- amorphous InGaZnO4 with a low mass density of 5.53 g cm⁻³, O atom (bonded to 3 In and 1 Ga; 3.41 Å from the defect) at an O vacancy holding two H (charge +2; as one H on metal and a hydroxyl; the missing O was bonded to 1 In, 1 Ga and 1 Zn; nearest metals Zn at 1.9 Å, In at 2.1 Å, Ga at 2.7 Å, Zn at 3.4 Å and Zn at 3.4 Å): DFT-r2SCAN (remark: such values missed their lab check; a learned potential made the glass) C_Q(¹⁷O) 1.91 MHz, EFG tensor asymmetry 0.78
- Ir4 supported on trimethylsilylated α-cristobalite SiO2(101) with OSiMe3 and OH surface densities of 2.4 and 2.4 nm⁻², respectively, lowest form found, unreacted with the surface: DFT-PBEsol (remark: the same calculation in r2SCAN+rVV10 missed its lab check; may include a change of the surface itself; an atom lies within the surface; rests on an intact structure that is metastable against reacting with the surface; the flat form isn't level) cluster binding energy per atom vs. separated adatoms on the surface (positive = bound) 2.20 eV, energy to remove one atom from the cluster as an isolated adatom 3.42 eV, ΔE per atom relative to bulk metal 3.57 eV, average binding energy per atom of the supported cluster, free-atom reference (positive = bound) 4.80 eV, reaction energy for dissociation into adsorbed fragments of 2 and 2 atoms 5.90 eV